DFT results

HSE predicts that Cr on La's site in hexagonal La2O3 in P-3m1 (charge -2, spin 5/2, about C1 symmetry, nucleus: La with 7 O at 2.35 to 2.95 Å, 3.37 Å from the atom with the most spin, mean of 2 alike) (remark: hardly checked against measurements for such a metal; this charge is never the stable one; the ground state is unsure; the isotropic part lacks core polarization) has an isotropic part of the ¹³⁹La hyperfine tensor of 2.04 MHz and an anisotropic ¹³⁹La hyperfine coupling constant b (A∥ = a + 2b) of 0.73 MHz.